Calculated properties

## zirconium platinum nickel silicide ZrPt2NiSi4 [Pm]
DFT (PBEsol) results
shortest distance from Zr to its first shell of neighbours: 2.578 Å
longest distance from Zr to its first shell of neighbours: 2.982 Å

## HfZrO4 [Pc]
DFT (PBE) results
shortest distance from Zr to its first shell of neighbours: 2.054 Å
longest distance from Zr to its first shell of neighbours: 2.293 Å

## ordered Zr0.125Ti0.875N [C2/m]
DFT (PBEsol) results
shortest distance from Zr to its first shell of neighbours: 2.184 Å
longest distance from Zr to its first shell of neighbours: 2.188 Å

## HfZr2TiSi4 [Pm]
DFT (PBEsol) results
shortest distance from Zr to its first shell of neighbours: 2.684 Å
longest distance from Zr to its first shell of neighbours: 2.923 Å